DFT results

With r2SCAN+rVV10, we obtain for (ethylcyclopentadienyl)(pyrrolyl)ruthenium adsorbed on a full inhibitor layer of acetic acid (bound by AcOH + OH* → C2H3O2* + H2O; 3.4 per nm²) on amorphous SiO2 with 4.1 OH/nm² (lateral cell area: 1.45 nm²) (remark: not checked against measurements; one patch of a glass that a learned potential made; the slab has a lower form) an adsorption energy for molecular (undissociated) adsorption, negative if favourable of -0.75 eV.